| Crystal | Symmetry | Case | Functional | Remark | Result |
|---|---|---|---|---|---|
| tetragonal VCuAg2Te4 | P-42m, #111 | neutral Cu antisite on the Ag site, 32-atom cell, chemical potentials of the pure elements | r2SCAN+SOC | doubtful: it includes the strain energy of another functional's geometry | E_form -0.16 eV |
| Zr3In | P63/mmc | (10-10) surface, 10.8 Å film | r2SCAN+D3(BJ)-ATM | - | specific surface energy 1.95 J m-2 |
| tetragonal TiHf2Mg2 | I4/mmm, #139 | - | GAM | - | DOS within ~0.4 eV of EF 0.814 states/eV per atom |
| tetragonal Rh8Ti | I4/mmm, #139 | - | PET-OMat-S (machine-learned potential) | - | K0 231 GPa |
| (010)-oriented monoclinic IrTi4Zr surface | C2/m, #12 | film 4.5 angstroms in thickness | r2SCAN | - | vacuum work function 4.10 eV |
| Pt2NiCu3 | C2/m | (100) surface, 3.9 Å film | HSE06 | - | DOS within ~0.2 eV of EF 0.519 states/eV per atom |
| Zn6Zr2Sc | - | (10-10)-oriented slab, ~13 Å slab cut parallel to {11-20} of the hexagonal parent structure, with Mg occupying the outermost Zn sites | LDA | - | calculated band gap 0.00 eV |
| Ir3RhIn4 | I4/mmm | (100) surface, 4.6 Å film | HSE06 | - | vacuum work function 4.63 eV |